DFT results

With rev-vdW-DF2, we obtain for BuNH2 adsorbed on bare Cu(111) (coverage 1.14 × 10¹⁴ cm⁻², molecular state) a shortest bond from adsorbate N to surface Cu of 2.12 angstrom.